Computed values

r2SCAN meta-GGA run on Sc2Co3Si5 [C2/c, monoclinic] (remark: metallic, and in good metals electrons carry most of the heat) finished: bulk modulus divided by modulus of rigidity = 1.79, v_l = 7.51 km/s, transverse wave speed c_T = 4.25 km/s, average sound velocity = 4.73 km/s, T_Debye = 591 K, κ_min = 1.6 W/m-K
r2SCAN+rVV10 run on NiMn2Te2 [Ibam, orthorhombic] finished: 5p-projected electron count per Te site in the occupied bands = 4.8, DOS-weighted average of E − E_VBM over occupied Te 5p states = -4.34 eV
r2SCAN meta-GGA run on Ho2Al3Ge4 [Cmce, orthorhombic] finished: incompressibility = 84 GPa
r2SCAN meta-GGA run on YMgIn [P63/mmc, hexagonal] finished: shortest Y–In distance = 3.01 Å, closest Mg–Mg contact distance = 3.18 Å